Computed values

crystal; case; method; remark; mean net atomic charge (Bader) of added Br with 2 Al neighbors [e]; mean length of the Br-Al bonds formed by added Br with Al coordination number 2 [angstrom]
initially bare α-Al2O3(1-102), after replacing 1.6 O per nm² by 2 Br each; 1.22 nm² cell; r2SCAN+rVV10; a rebuilt layer, which a real surface needn't reach; -0.80; 2.526